At the anisotropic Eliashberg theory in PBEsol level, L12 LaPd₃ (Pm3̄m) shows a Tc obtained by solving the anisotropic Eliashberg equations of 0.0 K.
According to the Bethe-Salpeter equation (on r²SCAN's bands), Rb₂Ga₂As₂O₇ (P3̄m1) (gap: G0W0) has a S1 exciton binding energy (BSE) of 1.446 eV, an energy of the first bright exciton relative to the lowest singlet exciton of 0.000 meV, an energy of the first non-dark singlet exciton relative to the lowest singlet of 0.000 meV, a first bright exciton's total oscillator strength of 4.34 per nm³, a lowest bright exciton oscillator strength for optimally polarised light of 6.5 per nm³ and an E(S1) − E(T1) of 918.3 meV.
At the r²SCAN level, RbIr₂P₂ (I4/mmm) shows a volumetric mass density of 8.31 g/cm3, a signed distance to the hull of all other phases (positive above) of -112 meV/atom, a cohesive energy of 5.10 eV per atom and a total DOS at the Fermi energy of 0.22 per eV per atom.
At the r²SCAN level, Ca₄Tl₃Ge₄ (C2/m) shows a net magnetic moment μ of 0.00 μ_B/atom.
According to r²SCAN, HfN (P6₃/mmc) has an intrinsic resistivity at 300 K of 31.5 uOhm cm. In the lab, HfN (cubic, Fm-3m) shows a resistivity of 33 μΩ cm (298 K).
At the r²SCAN level, Tc₅ZnGa₃Si₆ (C2) (remark: without LO-TO splitting) shows a top zone-centre optical mode of 443 1/cm.
At the r²SCAN, from the optical spectrum level, TiAl₂ (I4₁/amd) shows a Drude plasma frequency of 3.40 eV.
According to r²SCAN, of the electrons alone, at long wavelengths, TlCuSe (P4/nmm) has an index of refraction (n) of 3.780 and a n_max − n_min of 0.583.
According to G0W0 with spin-orbit coupling, Cd₂SeCl₂ (P3̄m1) has a computed VBM–CBM gap of 2.54 eV.
According to r²SCAN, VMn (Pm3̄m) has a volumetric mass density of 6.68 g/cm3, a signed distance to the hull of all other phases (positive above) of -57 meV/atom, a cohesive energy of 4.17 eV per atom and a total DOS at the Fermi energy of 0.62 per eV per atom.
At the r²SCAN, at 300 K with vibrations level, Be₂SiS₄ (I4̄2m) shows an equilibrium volume at 300 K (r2SCAN + phonons) of 17.29 Å3/atom.
According to r²SCAN, BeGeO₃ (Cc) has an ε_inf of 2.89, a frequency of the lowest-lying optic mode at the zone centre of 160 1/cm, a highest zone-centre vibrational frequency including the LO shift of 1153 1/cm and a mean polar phonon frequency of 362 1/cm.